Simulation summary

crystal, symmetry, method, plasma energy [eV], root mean square Fermi speed [×10⁶ m/s], states of both spins at Fermi level [per eV per atom], electron phonon coupling lambda, transport electron phonon coupling, phonon energy below which half of the transport coupling lies [meV]
cubic tantalum monoxide, Pm-3m, PBEsol+SOC, 5.3, 0.65, 0.31, 0.48, 0.51, 17